Calculations on a (111) slab of Ga2NSc6 in Fm-3m, #225 (15.0 Å film) with SOGGA yield a calculated energy band gap of 0.0 eV.
With PBEsol, we obtain for Se substituting for I (site 2 of 2) in InSnI3 in Cmcm (1 in 18) a net magnetic moment of the simulation cell (spin only) of 1 Bohr magnetons and a maximum atom-resolved spin moment of 0.230 Bohr magnetons.
Calculations on the point defect Hf_Ti (3-fold site) in C2Ti3Zn in P6_3/mmc, #194 (1 in 24) with GAM (remark: doubtful: it includes the strain energy of another functional's geometry) yield a ΔE_sub of 0.3 eV.
Calculations on the point defect Pt_Au in AlAuY in Pnma, #62 (1 in 8) with MS0 (remark: doubtful: it includes the strain energy of another functional's geometry) yield a ΔE_sub of -0.8 eV.